First-principles data

r²SCAN predicts that manganese in an interstitial position (Mn_i) in β-MoSi2 (remark: a lower state may be missing) has a number of unpaired electrons in the -1 charge state of 2, a number of unpaired electrons in the -2 charge state of 1, a Mn local moment for q = -1 (PAW sphere) of 1.54 μB and a Mn local moment for q = -2 (PAW sphere) of 0.94 μB.